Calculations on gaseous SeH(OiPr) (name: hydrido(isopropoxo)selenium) with ωB97M-V//ωB97X-D3(BJ) (remark: not checked against measurements) yield a first vertical ionization energy of 9.02 eV and an electron affinity E(optimized neutral) − E(optimized anion) of 0.60 eV.

With r2SCAN+rVV10, we obtain for the etch step *AlH + *H → AlH2(g) (the Al is an adatom, and takes H from the terrace) on Al(111) with 0.9 H per nm² on its terrace (1.10 nm² cell) (remark: not checked against measurements; the saddle may be that of another motion) an activation energy from the initial state of 0.15 eV and a reverse activation barrier relative to the adsorbed products of 0.61 eV.

Calculations on a Ga atom (with a share of the trapped electrons; neighbours O at 1.88, 1.89, 1.96 and 2.02 Å; nearest metal In at 2.63 Å; 1.99 Å from the defect) at an O vacancy (charge 0; the missing O was bonded to 1 In and 2 Ga; nearest metals In at 1.4 Å, Ga at 2.0 Å, Ga at 2.5 Å, Zn at 3.5 Å and Ga at 3.5 Å) in amorphous mixed oxide of indium, gallium and zinc in the atomic proportions 2:3:1 with LAK on r2SCAN geometries (remark: such values missed their lab check; a learned potential made the glass; the sign means little, as η is near 1) yield a C_Q(⁷¹Ga) of -12.0 MHz and an EFG asymmetry parameter η of 0.90.

With RPBE, we obtain for interstitial C at the Σ3 (112)[1-10] symmetric tilt grain boundary in L12 Al3Sc (area per solute atom of 1.64 nm²) (remark: not checked against measurements; the cut leaves faces that lie above the crystal's plain ones) a Rice-Wang embrittlement energy per solute atom, signed negative for embrittlers and positive for cohesion enhancers, solute at its lowest-energy site on either fracture surface of -0.26 eV.

Calculations on the reaction Ir(CH2CHCHCH2)(Cp)* + O* → Ir(cyclo[CCHCHCHCH])(CH2CHCHCH2)* + OH* on Ir(111) with rev-vdW-DF2 (remark: this method puts whole depositions too far uphill) yield an energy change of the surface reaction, each species adsorbed on its own of -2.87 eV.

Calculations on the anatase polymorph of TiO2 with 1 Mg and 2 Ta incorporated substitutionally at Ti sites for every 16 formula units (energetically most favorable arrangement found, stress-free (P-4m2), referred to the ideal anatase cell with a ≤ b) with DFT-LDA (remark: not checked against measurements) yield a lattice parameter a of 3.760 angstrom, a length of lattice vector b of 3.760 angstrom, a c of 9.577 angstrom and a volume per formula unit of 33.86 Å³.

Calculations on polar orthorhombic ZrO2 (space group 29) with cation-site Ni at 6.25% and compensating O vacancies on 3.12% of the O sublattice (fully relaxed, one Zr30Ni2O62 SQS, uniform switching through the tetragonal P4_2/nmc structure) with HSE06 on r2SCAN+rVV10 geometries (remark: not checked against measurements) yield a polarization switching barrier of 20.3 meV per formula unit.

Calculations on substitutional O at the N site in an amorphous SiO2 stack between TaN(001) electrodes with 4.0 extra O/nm² (electrode plane in contact with the oxide, interface 1, first shell of 5 Ta, defect coverage 8.0×10¹³ cm⁻²) with hybrid DFT (HSE06) (remark: one site in one model; only its sign was checked against measurements) yield a shift of the metal/oxide barrier for electrons (positive toward higher effective work function) of -0.06 eV.

With r2SCAN+rVV10, we obtain for the reaction Si-O + HCl → Si-Cl + H-O of one molecule with one Si-O bond in carbon-bridged OSG (SiCOH) with bridging CH2:O = 1:3 (model Si32C16O48H32) (pre-reaction complex at a representative 1.62 Å Si–O bond, attacked Si coordinated by 4 O, leaving O by 2 Si at 144° to that bond) (remark: the glass is a bond-switching model) a distance of the departing oxygen atom from the attacked silicon atom of 1.62 angstrom, a d(Si–Cl) between the attacked atom and the Cl from the molecule of 4.69 angstrom, a distance between the Cl of the molecule and the transferred H of 1.30 angstrom and a distance between the leaving-group oxygen and the transferring hydrogen of 4.65 angstrom.

Calculations on the reaction Ru(C6H6)(chd) → Ru(chd)* + C6H6* (Ru(C6H6)(chd) = (benzene)(1,3-cyclohexadiene)ruthenium) at a full inhibitor layer of acetylacetone (enol) (bound by Hacac → C5H7O2* + ½ H2; 3.4 per nm²) on bare TiN(100) surface (cell footprint 1.78 nm², gas pressure set to 10 Pa) with transition-state theory on r2SCAN+rVV10 (remark: not checked against measurements; a structure isn't fully relaxed; a surface atom is drawn up, over an unknown barrier; from a constrained structure, not a true saddle; its electronic state is in doubt; the final products' energy is unknown; with estimated vibrations) yield a log10 of the net rate per site in s⁻¹ at 150 °C, ignoring competing reactions of -64.3, a log10 of the net rate per site in s⁻¹ at 250 °C, ignoring competing reactions of -52.2 and a log10 of the net rate per site in s⁻¹ at 350 °C, ignoring competing reactions of -44.0.

Calculations on the transition state of the gas-phase abstraction Ru(cymene)(tmm) + H → Ru(cyclo[C(C(CH3)2)CHCHC(CH3)CHCH])(tmm) + H2 (doublet path; cymene: p-cymene, tmm: trimethylenemethane) with ωB97X-D3(BJ) yield a distance between the C and H atoms of the bond being broken of 1.28 angstrom, a C–H Mayer BO (bond being broken) of 0.54, a d(H–H) of the forming bond of 1.01 angstrom and a Mayer bond order (MBO) of the H–H bond being formed of 0.42.

With ωB97M-V/SMD//B3LYP-D4, we obtain for the third transition state in the aqueous cleavage of the Si-Si bond of Si(OH)3-SiH2OH (a cluster model of silicon) by water (3 further explicit waters, in pure water, associative path; at this point: Si-Si breaks and H transfer) a Wiberg bond index (WBI) for the Si-Si bond to the departing group of 0.34, a central Si atomic charge (IAO) of 1.80 e and a net atomic charge of the leaving Si from IAO population analysis of 0.28 e.